Computed values

formula  symmetry  functional  DD-r2SCANH minimum direct gap minus fundamental gap [eV]
cassiterite (SnO2)  -  DD-r2SCANH with spin-orbit coupling  0.00
hexagonal TaFrCl6  P63mc, hexagonal  DD-r2SCANH with spin-orbit coupling  0.00
karrooite (Ti2MgO5)  Cmcm, orthorhombic  DD-r2SCANH  0.05
orthorhombic BiF3  Ama2, orthorhombic  DD-r2SCANH with spin-orbit coupling  0.00